- KNa₂YBr₃Cl₃ [P1]: PET-MAD-S 1.6 (machine-learned potential) transverse speed of sound in a polycrystal 1.514 km/s, elastic Debye temperature 161.2 K